First-principles data

When a substitutional Pt impurity at the Ni site in NiZrGeAs (P4/nmm, #129) (1 in 8) is calculated with r2SCAN, the energy of substitution is 0.30 eV.
We ran r2SCAN on CoFe (P-6m2, #187) and found that its cell parameter a is 2.469 Å and its c-axis length is 4.309 Å.
We ran PBEsol on a substitutional Sc impurity at the Fe site (next to 4 Al and 4 Fe) in D03 triiron aluminide (1 in 24) and found that its cell parameter a is 5.706 Å, its doped-site bond distance d_avg, averaged over the 8 nearest neighbours is 2.580 Å and its relative change in mean atomic volume is 2.360 %.
When a (10-10) slab of Sc2InN (about 14 Å thick (on the ordered crystal's own axes)) is calculated with HSE06, the calculated bandgap is 0.00 eV.
We ran vdW-DF-cx on SnC7 (P-43m, #215) and found that its formation energy is 1.30 eV atom⁻¹.
When Cd substituting for In in Ag9ZnIn2 (P4/mmm) (1 in 4) is calculated with r2SCAN, the cell parameter a is 4.158 Å, the c-axis length is 12.25 Å, the doped-site bond distance d_avg, averaged over the 12 nearest neighbours is 2.945 Å and the relative change in mean atomic volume is -0.390 %.
We ran PBEsol on Lu3InS2O4 (P1, #1) (remark: doubtful: the cell and its end members may not have kept one structure) and found that its mixing enthalpy with respect to R-3 Lu3InO6 and R-3 Lu3InS6 is 109.1 meV/atom.
We ran r2SCAN+D3(BJ)-ATM+SOC on a Hf2NbCN2(110) slab (I4mm, #107) (9.0 Å film) (remark: doubtful: it includes the strain energy of another functional's geometry) and found that its E_surf is 1.87 J/m².
When IrCo3Ni (Cm, #8) is calculated with PET-OMat-S (machine-learned potential), the mean atomic volume is 11.9 Å^3/atom.
We ran r2SCAN on a substitutional Pb impurity at the Sn site (site 2 of 3) in Ca2AgZn3Sn4 (C222, #21) (1 in 12) and found that its DOS near E_F (about ±0.4 eV) is 0.235 states/eV per atom.
We ran rVV10 on Cd substituting for Al in NbNiAl2 (P4/mmm) (1 in 16) (remark: doubtful: it includes the strain energy of another functional's geometry) and found that its energy of substitution is 1.53 eV.
We ran PBEsol on a neutral vacant Ca site in CsRbCa2Bi2 (P4mm, #99) (24-atom cell) (remark: doubtful: the moment doesn't fit the electron count, so bands are partly filled on this k-mesh) and found that its calculated largest E_g near the Fermi energy is 0.649 eV and its calculated gap between the highest occupied and lowest unoccupied levels is 0.000 eV.
When a WPd3(100) slab (I4/mmm, #139) (7.7 Å film) is calculated with TM, the DOS near E_F (about ±0.2 eV) is 0.761 states/eV per atom.
We ran r2SCAN on an Y2PtSi(010) slab (Amm2, #38) (5.9 Å film) and found that its calculated bandgap is 0.00 eV.
When Li2NbO3 (C2/m) is calculated with BEEF-vdW, the conduction-band effective mass is 1.99 m0.
When Mn substituting for Zn in Zn2AlTe4 (P-42m) (1 in 8) is calculated with r2SCAN, the DOS near E_F (about ±0.4 eV) is 0.483 states/eV per atom, the spin polarization near the Fermi level is 19.28 %, the M_tot per cell is 2.407 μB and the maximum site-projected spin moment is 4.191 μB.